DFT results

## SnGe7 (Amm2), neutral Ge vacancy (site 5 of 5), 32-atom cell, Sn-rich
PBE results
E_f: 2.43 eV